Q: What does PBE+D3(BJ) give for a two-dimensional crystal of monoclinic In2Al2Se3Te3 (Pm, no. 6) (2 monolayers)?
A: The density of states within about 0.2 eV of the Fermi energy is 0.091 states/eV per atom.

Q: What does PBE give for trigonal AuAg2(0001) surface (P-3m1, no. 164) (slab thickness = 7.2 Å) (remark: doubtful)?
A: The density of states within about 0.2 eV of the Fermi energy is 0.325 states/eV per atom.

Task: estimate the BLYP result for the (311) surface of LiCd (Fd-3m) (7.8 Å film).
Answer: density of states within about 0.2 eV of the Fermi energy 0.377 states/eV per atom

Task: estimate the PW91 result for NiSi (Pmmn).
Answer: density of states within about 0.2 eV of the Fermi energy 0.292 states/eV per atom and average Fermi velocity 5.746 10⁵ m/s

Q: What does PBE+D3(BJ) give for a sheet of ZrSnS2Se2 (P2/m) (2 layers)?
A: The density of states within about 0.2 eV of the Fermi energy is 0.166 states/eV per atom.

Task: estimate the PBE result for the (100) surface of rutile VO2 (P42/mnm) (4.5 Å film).
Answer: density of states within about 0.2 eV of the Fermi energy 0.384 states/eV per atom, spin polarisation in the vicinity of the Fermi level 99.87 % and largest atomic spin magnetic moment 1.029 Bohr magnetons

Q: What does revPBE give for a (11-20)-cut slab of tungsten mononitride (thickness ≈ 7 Å)?
A: The density of states within about 0.2 eV of the Fermi energy is 0.625 states/eV per atom.

Task: estimate the MS2 result for the (11-20) surface of NbS (P-6m2) (8.2 Å film).
Answer: density of states within about 0.2 eV of the Fermi energy 0.784 states/eV per atom